Simulation summary

| Compound | Symmetry | Method | Calculated band-gap energy [eV] |
|---|---|---|---|
| Al2CS | R3m | PBEsol+D3(BJ) | 0.8 |